Computed values

Task: estimate the PBEsol+DMFT result for V2Sn3S7Se3 (P3m1).
Answer: largest lasting moment of a d shell in the paramagnet 1.158 μB, largest instantaneous moment of a d shell 2.028 μB and mass enhancement of the quasiparticles 2.059